First-principles data

compound  space group  system  method  remark  result
InGaZnO4  No. 10  Zn on the In site (ZnIn), with its cations ordered, in its lowest form at each charge  DD-r2SCAN  the supercell may bias an open shell's anisotropy; not checked against measurements  lowest principal value of the force dipole tensor at defect charge q = 0 (positive when it dilates the crystal) -9.0 eV; intermediate eigenvalue of the elastic dipole tensor in charge state 0 (positive for lattice expansion) -7.6 eV; P_1 in the 0 charge state (elastic dipole principal values ordered P_1 ≥ P_2 ≥ P_3, positive for dilatation of the crystal) -2.4 eV
Si2N2O  No. 36  vacancy-O pair (VN–ON), in its lowest form at each charge  DD-r2SCAN  not checked against measurements  lowest principal value of the defect elastic dipole, q = -2, Fermi energy at the valence-band maximum (expansion positive) -12.7 eV; middle eigenvalue of the elastic dipole tensor, charge state -2, E_F at the valence band maximum (positive for lattice expansion) 8.2 eV; largest principal value of the elastic dipole tensor in charge state -2 with the Fermi level at the VBM (positive for lattice expansion) 24.5 eV
monoclinic HfO2  No. 14  Ir atom occupying a Hf lattice site (IrHf), in its lowest form at each charge  DD-r2SCAN  the supercell may bias an open shell's anisotropy; not checked against measurements  lowest principal value of the force dipole tensor at defect charge q = 0 (positive when it dilates the crystal) -9.1 eV; intermediate eigenvalue of the elastic dipole tensor in charge state 0 (positive for lattice expansion) -1.0 eV; P_1 in the 0 charge state (elastic dipole principal values ordered P_1 ≥ P_2 ≥ P_3, positive for dilatation of the crystal) 1.7 eV
3C-SiC  F-43m  C on Si's site next to interstitial H, in its lowest form at each charge  DD-r2SCAN  not checked against measurements  lowest principal value of the force dipole tensor at defect charge q = 0 (positive when it dilates the crystal) -13.4 eV; intermediate eigenvalue of the elastic dipole tensor in charge state 0 (positive for lattice expansion) -13.4 eV; P_1 in the 0 charge state (elastic dipole principal values ordered P_1 ≥ P_2 ≥ P_3, positive for dilatation of the crystal) 13.9 eV
ordered Hf0.5Zr0.5O2  No. 7  Si interstitial (Si_i), an ordered alloy, in the lowest form on its migration path  r²SCAN  a rival form or path lies close; not checked against measurements  lowest principal value of the defect elastic dipole, q = +4, Fermi energy at the valence-band maximum (expansion positive) 10.0 eV; middle eigenvalue of the elastic dipole tensor, charge state +4, E_F at the valence band maximum (positive for lattice expansion) 18.6 eV; largest principal value of the elastic dipole tensor in charge state +4 with the Fermi level at the VBM (positive for lattice expansion) 43.3 eV
monoclinic ZrO2  No. 14  F-Al pair (FO–AlZr), in its lowest form at each charge  HSE  not checked against measurements  lowest principal value of the force dipole tensor at defect charge q = 0 (positive when it dilates the crystal) -10.5 eV; intermediate eigenvalue of the elastic dipole tensor in charge state 0 (positive for lattice expansion) -5.4 eV; P_1 in the 0 charge state (elastic dipole principal values ordered P_1 ≥ P_2 ≥ P_3, positive for dilatation of the crystal) 0.5 eV
α-Al2O3  -  F-F pair (FO–FO), in its lowest form at each charge  HSE  not checked against measurements  lowest principal value of the force dipole tensor at defect charge q = 0 (positive when it dilates the crystal) 9.5 eV; intermediate eigenvalue of the elastic dipole tensor in charge state 0 (positive for lattice expansion) 17.4 eV; P_1 in the 0 charge state (elastic dipole principal values ordered P_1 ≥ P_2 ≥ P_3, positive for dilatation of the crystal) 25.0 eV
GaP  -  N interstitial (N_i), in the lowest form on its migration path  r²SCAN  not checked against measurements  lowest principal value of the force dipole tensor at defect charge q = 0 (positive when it dilates the crystal) -1.8 eV; intermediate eigenvalue of the elastic dipole tensor in charge state 0 (positive for lattice expansion) 6.6 eV; P_1 in the 0 charge state (elastic dipole principal values ordered P_1 ≥ P_2 ≥ P_3, positive for dilatation of the crystal) 13.2 eV
β-Si3N4  No. 176  C interstitial (C_i), in its lowest form at each charge  DD-r2SCAN  the supercell may bias an open shell's anisotropy; not checked against measurements  lowest principal value of the force dipole tensor at defect charge q = 0 (positive when it dilates the crystal) 3.5 eV; intermediate eigenvalue of the elastic dipole tensor in charge state 0 (positive for lattice expansion) 8.4 eV; P_1 in the 0 charge state (elastic dipole principal values ordered P_1 ≥ P_2 ≥ P_3, positive for dilatation of the crystal) 13.3 eV
Mo  -  vacancy-Re pair (VMo–ReMo), in the lowest form on its migration path  r²SCAN  a rival form or path lies close; the same calculation in PBEsol missed its lab check  minimum principal component of the elastic dipole tensor (positive = expansive) -11.5 eV; median of the three elastic dipole tensor eigenvalues (positive when the crystal tends to expand) -11.5 eV; largest eigenvalue of the defect force-dipole tensor (positive when the defect expands the lattice) -10.6 eV
C  Fd-3m  interstitial Br, in the lowest form on its migration path  HSE  the same calculation in r2SCAN missed its lab check  lowest principal value of the defect elastic dipole, q = +1, Fermi energy at the valence-band maximum (expansion positive) 45.9 eV; middle eigenvalue of the elastic dipole tensor, charge state +1, E_F at the valence band maximum (positive for lattice expansion) 50.1 eV; largest principal value of the elastic dipole tensor in charge state +1 with the Fermi level at the VBM (positive for lattice expansion) 101.6 eV
HfSiO4  No. 141  vacancy-vacancy pair (VO–VO), in its lowest form at each charge  r²SCAN  not checked against measurements  lowest principal value of the defect elastic dipole, q = +2, Fermi energy at the valence-band maximum (expansion positive) -5.3 eV; middle eigenvalue of the elastic dipole tensor, charge state +2, E_F at the valence band maximum (positive for lattice expansion) -4.4 eV; largest principal value of the elastic dipole tensor in charge state +2 with the Fermi level at the VBM (positive for lattice expansion) 7.0 eV
Si  -  In-C pair (InSi–CSi), in its lowest form at each charge  r²SCAN  -  lowest principal value of the defect elastic dipole, q = -1, Fermi energy at the valence-band maximum (expansion positive) -8.4 eV; middle eigenvalue of the elastic dipole tensor, charge state -1, E_F at the valence band maximum (positive for lattice expansion) -8.4 eV; largest principal value of the elastic dipole tensor in charge state -1 with the Fermi level at the VBM (positive for lattice expansion) -6.0 eV
tetragonal MoSi2  -  Ni atom occupying a Mo lattice site (NiMo)  GGA-PBEsol  not checked against measurements  minimum principal component of the elastic dipole tensor (positive = expansive) -4.6 eV; median of the three elastic dipole tensor eigenvalues (positive when the crystal tends to expand) -2.4 eV; largest eigenvalue of the defect force-dipole tensor (positive when the defect expands the lattice) -2.4 eV
cubic In2O3  -  vacancy-F pair (VIn–FO), in its lowest form at each charge  HSE  not checked against measurements  lowest principal value of the defect elastic dipole, q = -2, Fermi energy at the valence-band maximum (expansion positive) 4.8 eV; middle eigenvalue of the elastic dipole tensor, charge state -2, E_F at the valence band maximum (positive for lattice expansion) 6.8 eV; largest principal value of the elastic dipole tensor in charge state -2 with the Fermi level at the VBM (positive for lattice expansion) 11.4 eV
alpha-quartz SiO2  P3221  interstitial C, in its lowest form at each charge  r²SCAN  not checked against measurements  lowest principal value of the defect elastic dipole, q = -2, Fermi energy at the valence-band maximum (expansion positive) -7.0 eV; middle eigenvalue of the elastic dipole tensor, charge state -2, E_F at the valence band maximum (positive for lattice expansion) 4.9 eV; largest principal value of the elastic dipole tensor in charge state -2 with the Fermi level at the VBM (positive for lattice expansion) 8.0 eV
beta-Ga2O3  No. 12  N-Mg pair (NO–MgGa), in its lowest form at each charge  r²SCAN  the supercell may bias an open shell's anisotropy; not checked against measurements  lowest principal value of the defect elastic dipole, q = +3, Fermi energy at the valence-band maximum (expansion positive) 5.2 eV; middle eigenvalue of the elastic dipole tensor, charge state +3, E_F at the valence band maximum (positive for lattice expansion) 15.3 eV; largest principal value of the elastic dipole tensor in charge state +3 with the Fermi level at the VBM (positive for lattice expansion) 21.8 eV
rutile SnO2  -  Mn interstitial (Mn_i), in the lowest form on its migration path  GGA-PBEsol  the supercell may bias an open shell's anisotropy; not checked against measurements  lowest principal value of the defect elastic dipole, q = +3, Fermi energy at the valence-band maximum (expansion positive) 7.8 eV; middle eigenvalue of the elastic dipole tensor, charge state +3, E_F at the valence band maximum (positive for lattice expansion) 9.1 eV; largest principal value of the elastic dipole tensor in charge state +3 with the Fermi level at the VBM (positive for lattice expansion) 16.2 eV
ε-CoSi  -  Ga atom occupying a Si lattice site (GaSi)  r²SCAN  not checked against measurements  minimum principal component of the elastic dipole tensor (positive = expansive) 3.9 eV; median of the three elastic dipole tensor eigenvalues (positive when the crystal tends to expand) 3.9 eV; largest eigenvalue of the defect force-dipole tensor (positive when the defect expands the lattice) 6.3 eV
hexagonal La2O3  No. 164  Si atom occupying a La lattice site (SiLa), in its lowest form at each charge  DD-r2SCAN  not checked against measurements  lowest principal value of the defect elastic dipole, q = -1, Fermi energy at the valence-band maximum (expansion positive) 0.6 eV; middle eigenvalue of the elastic dipole tensor, charge state -1, E_F at the valence band maximum (positive for lattice expansion) 2.0 eV; largest principal value of the elastic dipole tensor in charge state -1 with the Fermi level at the VBM (positive for lattice expansion) 7.4 eV
AlN  -  W atom occupying an Al lattice site (WAl), in its lowest form at each charge  r²SCAN  not checked against measurements  lowest principal value of the defect elastic dipole, q = +3, Fermi energy at the valence-band maximum (expansion positive) 1.6 eV; middle eigenvalue of the elastic dipole tensor, charge state +3, E_F at the valence band maximum (positive for lattice expansion) 1.6 eV; largest principal value of the elastic dipole tensor in charge state +3 with the Fermi level at the VBM (positive for lattice expansion) 23.5 eV
wurtzite ZnO  P63mc  Cu on Zn's site next to F on O's site, in its lowest form at each charge  HSEsol  not checked against measurements  lowest principal value of the force dipole tensor at defect charge q = 0 (positive when it dilates the crystal) 3.5 eV; intermediate eigenvalue of the elastic dipole tensor in charge state 0 (positive for lattice expansion) 5.9 eV; P_1 in the 0 charge state (elastic dipole principal values ordered P_1 ≥ P_2 ≥ P_3, positive for dilatation of the crystal) 6.0 eV
fluorite-type NiSi2  -  vacancy-B pair (VSi–BSi), in the lowest form on its migration path  r²SCAN  not checked against measurements  minimum principal component of the elastic dipole tensor (positive = expansive) -21.6 eV; median of the three elastic dipole tensor eigenvalues (positive when the crystal tends to expand) -20.7 eV; largest eigenvalue of the defect force-dipole tensor (positive when the defect expands the lattice) -19.8 eV
hexagonal close-packed Ti  -  Ir on a lattice site (IrTi)  RPBE  the same calculation in PBEsol missed its lab check  minimum principal component of the elastic dipole tensor (positive = expansive) -6.4 eV; median of the three elastic dipole tensor eigenvalues (positive when the crystal tends to expand) -4.0 eV; largest eigenvalue of the defect force-dipole tensor (positive when the defect expands the lattice) 1.0 eV